Simulation summary

## non-crystalline HfO2 with 6.7 surface OH groups per square nanometer, tetrakis(dimethylamido)hafnium adsorbed on a full inhibitor layer of aniline (bound by aniline + OH* → C6H6N* + H2O; 4.2 per nm²), less one molecule per cell,, surface cell area 1.19 nm²
rev-vdW-DF2//r2SCAN+rVV10 results
remark: not checked against measurements; one patch of a glass that a learned potential made
energy of molecular adsorption, with negative values meaning bound: -0.74 eV

## amorphous oxide of In and Ga in the atomic ratio 1:1, O atom (bonded to 1 In and 2 Ga; 3.40 Å from the defect) at an O vacancy holding two H (charge 0; as two H on metals; the missing O was bonded to 2 In and 1 Ga; nearest metals Ga at 1.9 Å, In at 2.1 Å, In at 2.2 Å, Ga at 3.6 Å and In at 3.7 Å)
r2SCAN meta-GGA results
remark: not checked against measurements; a learned potential made the glass; with the core hole its sign may differ
O 1s BE shift (initial state only) vs. mean O BE of the defect-free film: 0.01 eV
change in the atom's initial-state O 1s binding energy on introducing the defect: 0.00 eV

## Sn_Mo defect 0.7 Å below the Mo(111) surface
BEEF-vdW on rescaled rev-vdW-DF2 geometries results
remark: the same calculation in rev-vdW-DF2 missed its lab check on pure metals
substitutional energy of Sn at the Mo site (reference states: crystalline α-Sn and Mo): -0.50 eV
E_seg (vs. equivalent site 5.2 Å deep, negative when this site is preferred): -1.61 eV

## gas-phase reaction SnMe2(OMe)2 → SnMe2(OMe) + OMe
PBE0-D3(BJ) results
remark: not checked against measurements
bond dissociation enthalpy at 298 K: 315.1 kJ/mol
ΔS_rxn at 298 K and 1 bar: 173 J/(mol K)

## HF adsorbed on bare Ti(0001), coverage 0.84 per nm², reacted: split into F (on Ti) and H (on Ti), 1 F-H bond opened
RPBE results
remark: the slab's magnetism is unchecked
closest bonding distance of adsorbate F to surface Ti: 2.12 Å

## gaseous Pt(PF3), name: (trifluorophosphine)platinum
ωB97X-D3(BJ) results
zero-point vibrational energy (ZPVE): 0.295 eV
lowest vibrational frequency in the harmonic approximation: 204 1/cm
highest vibrational frequency in the harmonic approximation: 933 1/cm

## interstitial H near the Si0.75Ge0.25/Si(001) heterointerface, Si0.75Ge0.25 coherent with the Si substrate, 1.3 Å into Si from interface 1, 2 Si bonds at q = +1, 1 Si bonds at q = -1
r2SCAN meta-GGA results
remark: one site in one model; the same calculation in HSE06 missed its lab check
+1/-1 CTL relative to the Si0.75Ge0.25 VBM: 0.31 eV

## wurtzite aluminum nitride, H–vacancy defect pair (H(i)–Vac(Al)), charge -1, spin 1/2, about Cs symmetry, nucleus: Al with 4 N at 1.87 to 1.90 Å, 1.87 Å from the atom with the most spin
r2SCAN on HSE06 geometries results
²⁷Al nuclear quadrupole coupling constant (NQCC): 3.76 MHz
Voronoi spin population of the atom: -0.001 electrons

## gaseous Si(NMe2)2(OH), name: bis(dimethylamido)(hydroxo)silicon
ωB97M-V without VV10//ωB97X-D3(BJ) results
permanent dipole moment: 0.81 D

## clean a-InGaZnO4 slab, F atom (bonded to C; one of 2 alike) of intact adsorbed CF2, adsorbate coverage of 0.86 per nm²
HSE06 ΔSCF on r2SCAN+rVV10 geometries results
remark: its lab check passed, but had no case like this; one small patch, and a learned potential made the glass; at best metastable, as a reacted form is lower; a bond of the surface opens
F 1s XPS peak position on a binding-energy scale zeroed at the adsorbate-free surface's vacuum level and calibrated with one measured line: 691.29 eV

## the gas-phase reaction MoO2Br2 + Si(OH)3(Si(OH)3) → Mo(OSi(OH)3)2Br2, second reactant: a molecular model of an oxygen vacancy, which is an Si-Si bond; surface modeled: silica
ωB97X-D3(BJ) results
remark: the new group bends back onto the metal, which a surface may not allow
ΔrS(298 K, 1 bar): -201.4 J/(mol K)
ZPE correction to ΔH_rxn: 11.6 kJ/mol

## SiC (space group P63mc), Ga on Si's site at the C core of the basal 30° Shockley partial, 4H polytype, Burgers vector 1/3⟨1-100⟩, line along ⟨11-20⟩, glide plane (0001), core structure: glide set, with its core atoms paired along the line, one defect per 12.3 Å of line
r2SCAN meta-GGA results
Ga nearest-neighbour distance at the dislocation core (q = -1): 2.03 Å
Löwdin Q(Ga), core site, charge state -1: 0.51 e
distance of the lowest-energy site from the dislocation core centre, charge state -1: 1.5 Å
excess Voronoi volume of its most stable site in the clean dislocation core, for charge state -1: 11.6 %

## gas-phase process AgCl(NH3)⁻ → AgCl⁻ + NH3 (parent anion made up of loosely bound fragments)
ωB97M-V//ωB97X-D3(BJ) results
remark: not checked against measurements
reaction energy for dissociation at 0 K: 0.25 eV

## the gas-phase dissociative ionization e⁻ + InH2 → InH⁺ + H + 2 e⁻
r2SCAN-D4//ωB97X-D3(BJ) results
remark: not checked against measurements
thermochemical onset at 0 K: 9.44 eV

## hydroxylated α-Al2O3(0001), with 15.3 bridging OH per nm², band of the O-H stretch of OH bonded to two Al (the higher in wavenumber of 2 such; 7 modes per cell), 1.4 nm² cell
rev-vdW-DF2 results
remark: such values missed their lab check in r2SCAN+rVV10
intensity-weighted average harmonic wavenumber: 3733 1/cm

## amorphous SiO2 with 4.1 OH per nm², reaction O-H* + HfCp(NMe2)3 → O-Hf(NMe2)3* + CpH (HfCp(NMe2)3 = (cyclopentadienyl)tris(dimethylamido)hafnium), 1.45 nm² cell, gas at 10 Pa
transition-state theory on HSE06-D3(BJ)//r2SCAN+rVV10 results
remark: r2SCAN+rVV10 missed its lab check on sticking probabilities; a lower path may exist; one patch of a glass that a learned potential made; the slab has a lower form; with estimated vibrations
lg(k/s⁻¹) for the reaction starting from the adsorbed state, 250 °C: -4.3